Simulation summary

## AlCr2CsO8 (#12)
r2SCAN shifted to the HSE06 gap results
static index of refraction (electronic only): 1.95
high-frequency dielectric constant ε_∞: 3.79
index of refraction n for 589 nm light: 2.03
optical birefringence (λ → ∞): 0.040
birefringence value (Δn) at λ = 589 nm: 0.041
Abbe's number: 15

## Cu2S (Pnma)
r2SCAN shifted to the HSE06 gap results
static index of refraction (electronic only): 3.18
high-frequency dielectric constant ε_∞: 10.1
index of refraction n for 589 nm light: 3.94
optical birefringence (λ → ∞): 0.241
birefringence value (Δn) at λ = 589 nm: 0.544
lowest photon energy with direct absorption coefficient α_dir ≥ 1 μm⁻¹: 1.77 eV